First-principles data

r2SCAN+rVV10 predicts that the etch step Cl2(g) → Cl (held as an anion, near the surface but with no covalent bond to it) + Cl (on the site's own Si and its neighbour Ge), with the surface's Si-Ge parted (the first reaction of Cl2 near the Si-Ge back bond of (*Ge)2(*GeCl)SiCl; Ge in place of three of the site's Si neighbours) on Si(100)-(2×1), with one Cl on each dimer atom (1.18 nm² cell) has a ZPE correction to the activation energy from the adsorbed state of -0.01 eV, a ZPE(TS) − ZPE(separated reactants) of 0.00 eV, a ΔE_ZPE of adsorption into the pre-reaction state of 0.01 eV and a ΔZPE of reaction, from isolated reactants to product of 0.03 eV.
r2SCAN+rVV10 predicts that the etch step (*N)3Si(NH2) + HF(g) + NH3(g) → (*N)3SiF + NH3(g) + NH3(g) (HF replacing NH2, with NH3 as the proton's relay) on amorphous Si3N4 with 4.3 NH2 and 4.3 NH per nm² (at the Si that starts bonded to N at 1.73, N at 1.73, N at 1.79 and N at 1.79 Å, whose 1.73 Å bond breaks, 1.16 nm² cell) (remark: a proton is already shared or passed in the adsorbed state; one patch of a glass that a learned potential made; one site of one small amorphous model; the surface is metastable, as it has a lower form) has a ZPE correction to the activation energy from the adsorbed state of 0.04 eV and a ΔE_ZPE (coadsorption of both molecules, before reaction) of 0.18 eV.
r2SCAN+rVV10 predicts that the reaction O-H* + SiH3Me → O-SiH2Me* + H2 (first ligand exchange) on hydroxylated α-Al2O3 (0001) with a bridging OH density of 15.3 nm⁻² (1.37 nm² cell) has a zero-point energy correction to the activation barrier from the adsorbed state of -0.12 eV, a zero-point energy of the transition state relative to that of the isolated reactants of -0.08 eV, a change in zero-point energy upon adsorption, before any reaction of 0.04 eV and a ΔE_ZPE of reaction, separated products minus separated reactants of -0.16 eV.
r2SCAN+rVV10 predicts that the reaction Zn-O-H* + GaMe3 → Zn-O-GaMe2* + CH4 (next cycle's ligand exchange; following O-H* + ZnMe2 → O-ZnMe* + CH4 and then O-ZnMe* + H2O → O-Zn(OH)* + CH4; the grafted Zn is bonded to one O and one OH of the surface) on (101) face of α-cristobalite (SiO2) bearing 4.9 single silanols (≡Si–OH) per square nanometre (1.63 nm² cell) has a zero-point energy correction to the activation barrier from the adsorbed state of -0.11 eV, a zero-point energy of the transition state relative to that of the isolated reactants of -0.05 eV, a change in zero-point energy upon adsorption, before any reaction of 0.06 eV and a ΔE_ZPE of reaction, separated products minus separated reactants of 0.03 eV.